DFT results

Q: What does PBEsol give for Cr2Pd2AgAu3 (space group #69)?
A: The longitudinal sound velocity v_l (polycrystalline) is 4.183 km/s, the v_t (polycrystal) is 2.014 km/s and the Debye temperature from elastic constants is 269.8 K.